First-principles data

[Kwant, on bands from HSE06 with spin-orbit coupling] triclinic Ag3CuZnBeSi2Se7S in P1: peak tunnelling current density under forward bias = 1.4 log₁₀ of A/cm², zero-bias tunnelling resistance-area product R0A = -2.9 log₁₀ of Ω cm², tunneling current density at 0.3 V reverse bias = 3.1 log₁₀ of A/cm²